Calculated properties

Formula	System	Method	Remark	Result
amorphous phase of In-Ga-Zn-O with 1:2:1 cation stoichiometry	O atom (neighbours Ga at 1.79 Å (which has 4 O), In at 2.08 Å (5 O), In at 2.31 Å (6 O); 2.77 Å from the defect) at an O vacancy holding one H (charge -1; as H on metal; the missing O was bonded to 1 In and 2 Ga; nearest metals Ga at 1.9 Å, In at 2.5 Å, Ga at 2.7 Å, In at 3.0 Å and In at 3.6 Å)	HSE06 ΔSCF on r2SCAN geometries	not checked against measurements; a learned potential made the glass; metals trap two of the electrons, and in HSE06 such forms are almost never as stable as charge +1; includes a lasting rearrangement of the glass; without the cell's charged background, about 0.2 eV higher per unit of positive charge	core-level O 1s binding-energy shift (relative to its element's mean in the defect-free film) -0.15 eV
(101) face of alpha-cristobalite SiO2 carrying 4.9 hydroxyls per square nanometre as single silanols	O atom (in Cl3H2HfO3Zr; bonded to H and Zr; accepting an H bond from O) of the adsorbed product of the step Zr-O-H* + HfCl4 → Zr-O-HfCl3* + HCl (earlier: ZrCl4 binds at O-H and loses Cl as HCl, then H2O replaces the grafted group's Cl with OH, releasing HCl (three times)), surface coverage 0.61 nm⁻²	r2SCAN ΔSCF on r2SCAN+rVV10 geometries	not checked against measurements; the product may have lower forms	core-level O 1s binding-energy shift (relative to O bonded to 2 H in gaseous H2O) -1.81 eV; initial-state part of the O 1s shift (relative to O bonded to 2 H in gaseous H2O) 0.88 eV; final-state (screening) part of the O 1s shift (relative to O bonded to 2 H in gaseous H2O) -2.69 eV